Computed values

Compound & Symmetry & System & Functional & Remark & κ$_L$ (300 K, defect mass perturbation only) [W/(m·K)] & Lattice thermal conductivity κ$_L$ at 300 K including only the force-constant perturbation of the defect [W/(m·K)] \\
\hline
beta-Ga2O3 & C2/m & Bi on Ga's site, octahedral Ga site, neutral, 1e20 defects/cm³, averaged over directions & HSE06 (partly with r2SCAN force constants) + T-matrix and Boltzmann transport & the same calculation in r2SCAN missed its lab check & 13.3 & 12.8 \\